First-principles data

gas-phase reaction RuCl4 + HCOOH → Ru(HCOO)Cl3 + HCl by ωB97X-D3(BJ) -> r_H–Cl (new bond in product 2) 1.28 angstrom, H–Cl Mayer bond order in the second product (new bond) 0.99
the reactant complex of the gas-phase protolysis ScCp2Cl + HCOOH → Sc(HCOO)Cp2 + HCl, singlet by ωB97X-D3(BJ) -> r_H–Cl (bond formed during the reaction) 1.94 angstrom, H–Cl Mayer BO (bond made in the reaction) 0.21
pre-reactive complex for the protonolysis reaction MoOCl$_3$ + H$_2$O$_2$ → MoO(OOH)Cl$_2$ + HCl in the gas phase, in the doublet electronic state by ωB97X-D3(BJ) -> r_H–Cl (bond formed during the reaction) 2.18 angstrom, H–Cl Mayer BO (bond made in the reaction) 0.10
pre-reactive complex for the protonolysis reaction ScCl$_3$ + CH$_3$CH$_2$OH → Sc(CH$_3$CH$_2$O)Cl$_2$ + HCl in the gas phase, multiplicity: singlet by ωB97X-D3(BJ) -> r_H–Cl (bond formed during the reaction) 2.99 angstrom, H–Cl Mayer BO (bond made in the reaction) 0.00
transition state of the gas-phase protolysis Ti(N(CH3)2)2Cl2 + HI → Ti(N(CH3)2)2ClI + HCl, reaction path with 2S+1 = 1 by ωB97X-D3(BJ) -> H-Cl distance (forming bond) 1.64 angstrom, Mayer bond order of the forming H-Cl bond 0.35
transition state for the gas-phase protolysis reaction Sn(CH$_3$O)$_2$Cl$_2$ + CH$_3$OH → Sn(CH$_3$O)$_3$Cl + HCl, reaction path with 2S+1 = 1 by ωB97X-D3(BJ) -> H-Cl distance (forming bond) 1.43 angstrom, Mayer bond order of the forming H-Cl bond 0.69
the reactant complex of the gas-phase protolysis Al(OH)2Cl + H2O → Al(OH)3 + HCl, singlet by ωB97X-D3(BJ) -> r_H–Cl (bond formed during the reaction) 2.82 angstrom, H–Cl Mayer BO (bond made in the reaction) 0.00
pre-reactive complex for the protonolysis reaction Ti(OH)$_2$Cl$_2$ + H$_2$O → Ti(OH)$_3$Cl + HCl in the gas phase, multiplicity: singlet by ωB97X-D3(BJ) -> r_H–Cl (bond formed during the reaction) 2.55 angstrom, H–Cl Mayer BO (bond made in the reaction) 0.03
transition state for the gas-phase protolysis reaction VCl$_4$ + N$_2$H$_4$ → V(NH$_2$NH)Cl$_3$ + HCl, doublet PES by ωB97X-D3(BJ) -> H-Cl distance (forming bond) 1.72 angstrom, Mayer bond order of the forming H-Cl bond 0.43